r2SCAN run on TiAuAl (space group P63/mmc), neutral Au vacancy, Au-rich finished: ΔEf = 2.38 eV